Simulation summary

SnGeSi [P-3m1] by HLE17 => density of electronic states g(E) within roughly 0.2 eV on either side of the Fermi level 0.022 states/eV per atom
Mg5PdAl [P4/mmm] by revTPSS => density of electronic states g(E) within roughly 0.2 eV on either side of the Fermi level 0.332 states/eV per atom
Zr2PdCu [P4/mmm] by DFT (PBEsol) => density of electronic states g(E) within roughly 0.2 eV on either side of the Fermi level 1.066 states/eV per atom, average v_F 3.438 10⁵ m/s, Hill-averaged shear modulus G_H 26.91 GPa, VRH-averaged elastic modulus E 75.96 GPa, C11 165.1 GPa, C12 142.7 GPa
CaCu4In [F-43m] by HSE06 hybrid DFT => density of electronic states g(E) within roughly 0.2 eV on either side of the Fermi level 0.391 states/eV per atom
ScReNi4 [F-43m] by r2SCAN meta-GGA => density of electronic states g(E) within roughly 0.2 eV on either side of the Fermi level 0.870 states/eV per atom, spin polarisation of the electronic states near the Fermi level -65.78 %, largest atomic spin magnetic moment 1.588 μB
Rb3P [P63/mmc] by DFT-LDA => density of electronic states g(E) within roughly 0.2 eV on either side of the Fermi level 0.438 states/eV per atom
Sc2AuGa3 [P3m1] by r2SCAN+SOC => density of electronic states g(E) within roughly 0.2 eV on either side of the Fermi level 0.222 states/eV per atom
Au3AsTe4 [I-42m] by HSE06 hybrid DFT => density of electronic states g(E) within roughly 0.2 eV on either side of the Fermi level 0.224 states/eV per atom
W5Ta4 [C2/m] by BEEF-vdW => density of electronic states g(E) within roughly 0.2 eV on either side of the Fermi level 0.593 states/eV per atom
Ta3Ti2CN4 [P-6m2] by DFT-LDA => density of electronic states g(E) within roughly 0.2 eV on either side of the Fermi level 0.575 states/eV per atom, largest atomic spin magnetic moment 0.000 μB
MnBi2 [Pnnm] by DFT (PBEsol) (remark: not the ground state) => density of electronic states g(E) within roughly 0.2 eV on either side of the Fermi level 0.881 states/eV per atom, spin polarisation of the electronic states near the Fermi level -40.99 %, Hill-averaged shear modulus G_H 26.57 GPa, VRH-averaged elastic modulus E 63.62 GPa, largest atomic spin magnetic moment 3.020 μB, isotropic Poisson ratio (VRH) 0.198
TaRu5 [P4/mmm] by r2SCAN+SOC => density of electronic states g(E) within roughly 0.2 eV on either side of the Fermi level 0.947 states/eV per atom
W2TaMo3 [P4mm] by DFT (PBEsol) => density of electronic states g(E) within roughly 0.2 eV on either side of the Fermi level 0.483 states/eV per atom, Hill-averaged shear modulus G_H 130.8 GPa, VRH-averaged elastic modulus E 340.0 GPa, C11 502.2 GPa, C12 177.4 GPa, C13 173.7 GPa
TaCr2 [Fd-3m], -1% uniaxial strain along [111] by r2SCAN meta-GGA => density of electronic states g(E) within roughly 0.2 eV on either side of the Fermi level 0.854 states/eV per atom, E_strained − E_unstrained 1.097 meV/atom, σ (uniaxial, tension positive) -2.560 GPa
MgMoRu2 [P4/mmm] by HSE06 hybrid DFT => density of electronic states g(E) within roughly 0.2 eV on either side of the Fermi level 0.382 states/eV per atom, average v_F 4.351 10⁵ m/s
V3WAl2C2 [P3m1] by r2SCAN+SOC => density of electronic states g(E) within roughly 0.2 eV on either side of the Fermi level 0.531 states/eV per atom